monoclinic LuCd4O10B3 (Cm) was studied in optB86b-vdW, where its unit-cell edge length a equals 7.939 Å, its unit-cell parameter b equals 15.763 Å, its cell parameter along the c axis equals 3.447 Å and its β equals 99.47 degrees.

Within r²SCAN+rVV10, cubic YAl2 (yttrium dialuminide) (Fd-3m) is found to have a unit-cell edge length a of 7.839 Å. As measured, it has a = 7.86 Å (MgCu2 type (C15)).